crystal & symmetry & case & theory & result \\
\hline
Zr2O & - & (010) film, about 8 Å thick, with hafnium in place of the outermost zirconium & DFT-LDA & work function 4.16 eV \\
ordered Zr0.5Ti0.5N (0 0 1) surface & I41/amd, tetragonal & slab thickness = 6.6 Å & HSE & computed band gap 0.00 eV \\
Ti2RhPtCuAgAl2 & I-4, tetragonal & - & GGA-PBEsol & formation energy -0.61 eV per atom \\
NbAsO5 & P4/n, tetragonal & germanium-for-niobium substitution, substituted fraction x = 1/8 & r²SCAN & computed widest gap near the Fermi level 2.664 eV; computed gap between filled and empty levels 0.000 eV \\
La2RhAl4Ge2 & C2/m, monoclinic & neutral germanium-site vacancy, simulation box of 36 atoms & HISS & density of states within about 0.4 eV of the Fermi level 0.337 states/eV per atom \\
ZrS2 & R-3m, rhombohedral & sheet, 2-layer-thick film & HSE06+D3 & electron affinity 5.17 eV \\
GaAlIn4P3Sb3 & Pmm2, orthorhombic & - & GGA-PBEsol & computed band gap 0.00 eV \\
TiVInC & P-3m1, trigonal & - & HISS & density of states within about 0.4 eV of the Fermi level 0.369 states/eV per atom \\